{"compound": "CaInLaGa", "space_group": "F-43m", "method": "vdW-DF-C09", "mean atomic volume [Å3/atom]": 27.2}
{"compound": "Hf3NbCN3", "space_group": "Amm2", "method": "DFT (r2SCAN)", "mean atomic volume [Å3/atom]": 11.6}